DFT results

With PBEsol, we obtain for the (10-10) surface plane of lanthanum manganese germanide (LaMn3Ge2) (space group P63/mmc, no. 194) (7.0 Å thick layer) (remark: doubtful) a surface energy σ of 1.47 J m-2. With EAM (force field), we obtain for the Pd-Pt-Al compound Pd11PtAl4 (space group Amm2, no. 38) (remark: doubtful) an average volume per atom of 15.1 Å³/atom. With PBEsol, we obtain for the (10-10) surface plane of Co-Pt compound CoPt2 (space group P-62m, no. 189) (18.9 Å thick layer) a surface energy σ of 2.09 J m-2. With PET-MAD-S 1.6+D3(BJ) (machine-learned potential), we obtain for F2 Rb6 S1 Te1 (space group Fm-3m, no. 225) (remark: doubtful: the cell and its end members may not have kept one structure) a ΔH_mix relative to Rb3TeF (Pm-3m) and Rb3SF (Pm-3m) of 6.949 meV per atom. With r2SCAN, we obtain for the (311) surface of L12 AuCu3 (space group Pm-3m) (5.6 Å film) an electron work function of 4.69 eV. With PBEsol, we obtain for neutral gold on the tin site (AuSn) in Pd-Au-Sn compound Pd9AuSn2 (space group P4/mmm, no. 123) (supercell of 24 atoms) an average DOS within approximately ±0.4 eV of the Fermi level of 0.864 states/eV per atom. Calculations on the (11-20) surface plane of hafnium sulfide (Hf2S3) (space group R-3, no. 148) (6.1 Å thick layer) with r2SCAN yield an average DOS within approximately ±0.2 eV of the Fermi level of 0.510 states/eV per atom. With r2SCAN, we obtain for the (001) surface plane of rubidium copper telluride (RbCuTe3) (space group C2/c, no. 15) (11.5 Å thick layer) (remark: doubtful) an electron work function of 4.88 eV.